Computed values

hafnium oxide HfO2 (P4_2/nmc), (100)-oriented surface, 7.1 Å slab | PBE | E_vac − E_CBM 2.1 eV [lab value: HfO2 (phase not stated): electron affinity = 2.7 eV]
Hf2TiSnO8 (P2), N substituting for O (site 4 of 4), 1 in 32 | PBE | cell spin magnetic moment 1 Bohr magnetons | highest spin moment of any atom 0.604 Bohr magnetons
In3 S1 Se2 (Cm), two-dimensional (2D) nanosheet, layer number N = 1 | r2SCAN+D3(BJ) | formation energy from the elements -0.6 eV/atom
ordered Ge0.75Si0.25O2 (Cmmm), Bi incorporated on the Ge sublattice (BiGe) (site 1 of 2), site fraction 1/6 | rSCAN | computed E_gap (HOMO-LUMO) 0.000 eV
As1 Ga5 N2 P2 (Cm) | PET-MAD-S 1.6 (machine-learned potential) | polycrystalline longitudinal sound velocity 6.040 km s⁻¹ | isotropic aggregate VS 3.512 km s⁻¹ | θD^el 454.7 K
intermetallic CuSn4 (110) (Ccce), 11.1 Å slab | PBE (remark: doubtful) | electronic DOS in a window of about ±0.2 eV centered on the Fermi energy 0.454 states/eV per atom
yttrium scandium aluminum nitride YSc2AlN4 (Pmm2) | HSEsol (remark: doubtful: it includes the strain energy of another functional's geometry) | mixing enthalpy with respect to Pmmm YSc3N4 and Pmmm YAl3N4 72.87 meV/atom
Janus PtSSe (P3m1), sheet, 3 layers | LDA (remark: doubtful) | electronic DOS in a window of about ±0.2 eV centered on the Fermi energy 0.174 states/eV per atom
cobalt copper sulfide CoCu5S8 (R-3m) | PBEsol | electronic DOS in a window of about ±0.4 eV centered on the Fermi energy 0.727 states/eV per atom | mixing enthalpy with respect to Fd-3m Co3S4 and Fd-3m Cu3S4 -30.84 meV/atom
intermetallic Fe4Ni (I4/m) | PBEsol | volume per atom 11 Å^3/atom
scandium indium nitride Sc2InN3, (001) surface slab, film thickness ~10 Å, {110}-oriented with respect to the parent cubic axes, Al in place of the outermost Sc | PBEsol | IP 4.9 eV
ordered Ge0.5SiSn0.5C (100) (Imm2), 4.7 Å slab | PET-OMat-S (machine-learned potential) | E_surf 1.5 J m-2
barium silicide BaSi (Cmcm), (001)-oriented surface, 10.4 Å slab | PBE | average nearest-neighbour interatomic distance 2.901 Å | film thickness measured between the outermost atomic centers 8.982 Å | smallest interatomic separation 2.393 Å
Sb2 Te3, P incorporated on the Te sublattice (PTe) (3-fold site) in a sheet, 16.7% P doping | PBE (remark: doubtful) | WF 5.0 eV
Pb2SSe (R-3m), under +1.5% of biaxial strain in the (0001) plane ({111} on the underlying cubic axes) | PBEsol | computed E_gap (HOMO-LUMO) 0.093 eV
ordered PdGe0.25Si0.75 (Pm) | PBE | formation energy from the elements -0.5 eV/atom